DFT results

PW91 run on rhombohedral KHV2O6 (space group #146) (remark: doubtful) finished: conduction-band effective mass = 3.10 m_e
PBEsol run on ordered MoS0.5Se1.5, 2D form finished: conduction-band effective mass = 0.60 m_e
PBE+D3(BJ) run on Mg4SnSiO8 (space group F-43m) finished: conduction-band effective mass = 0.32 m_e
RPBE run on rhombohedral CsAsF6 (space group #148), using the CsSbF6 cell parameters finished: conduction-band effective mass = 1.33 m_e